First-principles data

r²SCAN run on AgCaO4P(010) surface (Cmcm, No. 63) finished: surface energy γ = 0.8 J/m²